Simulation summary

[r²SCAN] Y2Mn2Ge2C [C2/m]: 4d-projected electron count per Y site in the occupied bands = 2.1, 3d-projected electron count per Mn site in the occupied bands = 5.7, occupied Mn 3d band center relative to the Fermi level = -2.93 eV, 4s-projected electron count per Ge site in the occupied bands = 1.4, occupied Ge 4s band center relative to the Fermi level = -9.22 eV, 4p-projected electron count per Ge site in the occupied bands = 3.2
[r²SCAN+U] Tl3Pu2Br8 (thallium plutonium bromide) [No. 12]: 6s-projected electron count per Tl site in the occupied bands = 1.9, occupied Tl 6s band center relative to the Fermi level = -6.06 eV, 6p-projected electron count per Tl site in the occupied bands = 0.8, 6d-projected electron count per Pu site in the occupied bands = 1.5, 5f-projected electron count per Pu site in the occupied bands = 5.6, occupied Pu 5f band center relative to the Fermi level = -1.38 eV